## CuRu5Pt2Zn2 in C2
PET-OMAD-S (machine-learned potential) results
remark: doubtful: the cell and its end members may not have kept one structure
energy of mixing from Cu3PtZn and Ru3PtZn in the C2/c structure: 88.24 meV/atom

## Pd8Si2S in C2/m
DFT (PBEsol) results
density of states within about 0.4 eV of the Fermi level: 0.399 states/eV per atom
shear modulus (Hill average): 37.34 GPa
Young's modulus (Hill average): 104.8 GPa
Poisson's ratio (Hill average): 0.403
longitudinal speed of sound in a polycrystal: 4.793 km/s
transverse speed of sound in a polycrystal: 1.934 km/s